Calculated properties

Task: estimate the HSE06+D3 result for tetragonal TiW$_{2}$O$_{7}$ (space group No. 119).
Answer: calculated band-gap energy 0.00 eV